DFT results

[transition-state theory on optB88-vdW//r²SCAN+rVV10 (no better than guessing on published processes)] bare W(110) versus β-Si3N4(0001) with 6.0 OH and 6.0 NH per nm², initial uptake of tetrakis(dimethylamido)hafnium after the inhibitor butanal (100 Pa; a layer with a one-molecule gap in each cell wherever it stays), precursor at 10 Pa (remark: r2SCAN+rVV10 missed its lab check on sticking probabilities; first steps on ideal surfaces, not a film's selectivity; the limits are for a further step that takes 1 s or no time; the slab has a lower form; this approach missed its lab check on selectivity; uptake on W(110) may be too high): lower limit of log10 of the uptake rate on W(110) over that on hydroxylated Si3N4 at 150 °C = -5.0, lower limit of log10 of the uptake rate on W(110) over that on hydroxylated Si3N4 at 250 °C = -6.1, lower limit of log10 of the uptake rate on W(110) over that on hydroxylated Si3N4 at 350 °C = -6.8, upper limit of lg of the ratio of uptake rates, W(110) over hydroxylated Si3N4, at 150 °C = -2.7, upper limit of lg of the ratio of uptake rates, W(110) over hydroxylated Si3N4, at 250 °C = -4.3, upper limit of lg of the ratio of uptake rates, W(110) over hydroxylated Si3N4, at 350 °C = -5.3